Q: What does r2SCAN-D4//ωB97X-D3(BJ) give for the gas-phase dissociative ionization e⁻ + MoO2(NEtMe) → MoO2⁺ + NEtMe + 2 e⁻ (remark: not checked against measurements)?
A: The thermochemical threshold Eth(0 K) is 12.43 eV.

Q: What does r2SCAN-D4//ωB97X-D3(BJ) give for the gas-phase dissociative ionization e⁻ + ZrCl(OMe)2 → ZrCl(OMe)⁺ + OCH3 + 2 e⁻ (remark: not checked against measurements)?
A: The thermochemical threshold Eth(0 K) is 11.44 eV.